{"formula": "In₂GaP₂As", "sg": "Cm, no. 8", "xc": "hybrid DFT (HSE06)", "formation enthalpy [eV/atom]": -0.38}
{"formula": "lanthanum silver silicide La₂AgSi", "sg": "P2₁/m, no. 11", "xc": "PET-MAD-S 1.6 (machine-learned potential)", "formation enthalpy [eV/atom]": -0.54}